Calculated properties

r2SCAN with spin-orbit coupling in second variation gives rhombohedral Fe₆CoGe in R-3m an orbital contribution μL to the moment of the most magnetic atom in r²SCAN of 0.058 Bohr magnetons.
DFT-r2SCAN predicts that TaMnPt6 in P4/mmm has an E_f of -0.68 eV atom⁻¹.
DFT-PBEsol gives TaB in Cmcm a G-modulus of 227 GPa and an E of 544 GPa.
DFT-HSE06 gives Ge a calculated minimum direct band gap of 0.77 eV.
DFT-r2SCAN gives CrNi3Sb4 in P-3m1 a G-modulus of 53 GPa and an E of 137 GPa.
DFT-r2SCAN gives rhombohedral Rb₂KMg₃H₉ in R-3m a K0 of 27 GPa.
DFT-r2SCAN predicts that tetragonal YMn₂Ge₂ in I4/mmm has a V/N of 18.1 Å^3/atom.
DFT-HSE06 predicts that orthorhombic K₂Cu(CO₃)₂ in Fdd2 has a calculated minimum direct band gap of 4.06 eV.